Task: estimate the MACE-MPA-0 (machine-learned potential) result for NbCoSi [P-62m].
Answer: lowest ω_opt(Γ) (< 0 if imaginary) 116.0 cm^-1